When Mo2V(110) surface [Cmcm, orthorhombic] (t_film = 12.0 Å) is calculated with HSE06, the DOS within ~0.2 eV of EF is 0.636 states/eV per atom. We ran vdW-DF-cx on Al5W2(100) surface [P4/mbm, tetragonal] (t_film = 4.6 Å) and found that its DOS within ~0.2 eV of EF is 0.677 states/eV per atom. We ran r2SCAN-L on Sn2Ta [P6422, hexagonal] and found that its DOS within ~0.2 eV of EF is 0.492 states/eV per atom. When RuCrNbTa(110) surface [P4mm, tetragonal] (t_film = 10.9 Å) is calculated with MS-PBEl (remark: doubtful: the cells may be in different spin or electronic states, so their differences needn't come from the stated change), the DOS within ~0.2 eV of EF is 0.839 states/eV per atom.